DFT results

We ran MS-PBEl on AlPS3Se in #1 ((001)-plane biaxial strain: +1.6%, cell clamped out of plane) and found that its strain energy Es is 1.386 meV atom⁻¹ and its average of the two in-plane principal stresses (tension taken as positive) is 0.627 GPa.